Calculations on an O atom (bonded to 2 In, 1 Ga and 1 Zn; 3.25 Å from the defect) at interstitial H (charge -1; as a hydroxyl; nearest metals Zn at 2.5 Å, In at 2.7 Å, Ga at 2.9 Å, In at 3.0 Å and In at 3.0 Å) in amorphous InGaZnO4 (cooled at 270 K/ps) with r²SCAN (remark: such values missed their lab check; a learned potential made the glass; it may ionize in a larger cell; metals trap two of the electrons, and in HSE06 such forms are almost never as stable as charge +1) yield a quadrupole coupling C_Q of ¹⁷O of -2.85 MHz and a field-gradient asymmetry η of 0.56.